Simulation summary

We ran r2SCAN on r2SCAN+rVV10 geometries on a C atom (bonded to 3 H and N; one of 2 alike) of intact adsorbed SiMe3(NMe2) on clean TiN(100) surface (surface coverage 0.86 nm⁻²) (remark: the hole is probably overscreened in this small cell) and found that its Bader charge of C (with the core hole, counting its charge) is -0.84 e and its adsorbate's gain of Bader electrons with the core hole (which overstates the charge transfer) is 0.57.
We ran r2SCAN on r2SCAN+rVV10 geometries on a C atom (in C6H18N3Ti; bonded to 3 H and N; C-N 1.44 Å) of the adsorbed product of the step Ti(NMe2)4 → Ti(NMe2)3* + NMe2* on adsorbate-free Ru (0001) facet (surface coverage 0.99 nm⁻²) (remark: the product may have lower forms; the hole is probably overscreened in this small cell) and found that its Bader charge of C (with the core hole, counting its charge) is -0.75 e and its adsorbate's gain of Bader electrons with the core hole (which overstates the charge transfer) is 0.66.
When a C atom (in C5H5; bonded to H and 2 C, and to Co of the surface; one of 5 alike) of reacted MgCp2 (split into C5H5Mg (on Co) and C5H5 (on Co)) on adsorbate-free Co (0001) facet (surface coverage 1.19 nm⁻²) is calculated with r2SCAN on r2SCAN+rVV10 geometries (remark: other products may be lower), the Bader charge of C (ground state) is -0.15 e, the Bader charge of C (with the core hole, counting its charge) is -1.21 e, the adsorbate's gain of Bader electrons with the core hole (which overstates the charge transfer) is 0.82 and the range of the initial-state C 1s shifts over the like atoms (highest less lowest) is 0.39 eV.
We ran r2SCAN on r2SCAN+rVV10 geometries on a C atom (in C2H6N; bonded to 3 H and N; one of 2 alike) of the adsorbed product of the step SiMe3* → SiMe2* + Me* (earlier: SiMe3(NMe2) dissociates at its bond to NMe2) on bare Al(111) (coverage 0.91 per nm²) (remark: the product may have lower forms) and found that its Bader charge of C (ground state) is 0.30 e, its Bader charge of C (with the core hole, counting its charge) is -0.81 e and its adsorbate's gain of Bader electrons with the core hole (which overstates the charge transfer) is 0.42.